First-principles data

Compound; Space group; Case; Method; Remark; Result
extra Cu atom in borophosphosilicate glass with 3 B and 2 P per 14 Si; -; charge state 0, ground-state site in each structural model, averaged over models; r2SCAN meta-GGA; "this method missed its lab check; the glass is a bond-switching model"; distance from Cu to its nearest atom 1.89 Å
interstitially incorporated Cu in amorphous Sc2O3; -; charge state -1, ground-state site in each structural model, averaged over models; r2SCAN meta-GGA; "this method missed its lab check; a learned potential made the glass"; distance from Cu to its nearest atom 2.06 Å
extra copper atom in a borosilicate glass with four B to 15 Si atoms; -; charge state +1, ground-state site in each structural model, averaged over models; r2SCAN meta-GGA; "this method missed its lab check; the glass is a bond-switching model"; distance from Cu to its nearest atom 1.89 Å
Ru (elemental ruthenium); P63/mmc, hexagonal; Cu_Ru at the prismatic ⟨a⟩ edge dislocation, 1/3⟨11-20⟩(1-100) slip system, line direction ξ = [0001], 1 defect per 8.5 Å of line length; DFT (PBEsol); -; "distance from Cu to its nearest atom (at the core) 2.39 Å; Löwdin charge of Cu (at the core) 0.58 e; distance of its best site from the core's centre 0.7 Å; excess Voronoi volume of its best site in the clean core 3.6 %"
interstitially incorporated Cu in amorphous La2O3; -; charge state -1, ground-state site in each structural model, averaged over models; r2SCAN meta-GGA; "this method missed its lab check; a learned potential made the glass"; distance from Cu to its nearest atom 2.41 Å
interstitially incorporated Cu in amorphous As2Se3; -; charge state +1, ground-state site in each structural model, averaged over models; r2SCAN meta-GGA; "this method missed its lab check; a learned potential made the glass; the guest binds to a flaw of the glass in some cells"; distance from Cu to its nearest atom 2.38 Å
interstitially incorporated Cu in amorphous HfSiO4; -; charge state +1, ground-state site in each structural model, averaged over models; r2SCAN meta-GGA; "this method missed its lab check; a learned potential made the glass"; distance from Cu to its nearest atom 1.89 Å
one extra Cu atom in carbon-doped silicon oxide (SiCOH) with a 1:3 methyl-to-Si ratio; -; charge state -1, ground-state site in each structural model, averaged over models; r2SCAN meta-GGA; "this method missed its lab check; the glass is a bond-switching model"; distance from Cu to its nearest atom 1.65 Å